First-principles data

compound  symmetry  theory  formation energy [eV per atom]
Rb3BP2  Immm  r²SCAN+rVV10  -0.52
AcCoPb2  Cmcm  DFT (PBEsol)  -0.20
Sr2Mg3CdAs4  P3m1  r²SCAN+rVV10  -1.07
RbAuN4  I4/mmm  DFT (r2SCAN)  -0.03
YIr3GaSi  P-6m2  DFT (r2SCAN)  -0.87
MgPtCd2  Fm-3m  DFT (r2SCAN)  -0.35
LiAlTe2  I-42d  DFT (r2SCAN)  -0.85
BaTiPoO6  P312  hybrid DFT (HSE06)  -2.05
ScMgZr2  P3m1  DFT (r2SCAN)  0.06
SrSnGeSe4  P21  r²SCAN+rVV10  -0.92
α-ZrNCl  Pmmn  DFT (r2SCAN)  -2.08
PrRhSn  P-62m  r²SCAN+rVV10  -0.91
Mg3ZnO4  Pm-3m  DFT (r2SCAN)  -2.62
Pd2CuIn  P4/mmm  DFT (PBEsol)  -0.41
Na3TbTl4  R32  DFT (r2SCAN)  -0.27
CaAuAs  P63/mmc  r²SCAN+rVV10  -0.98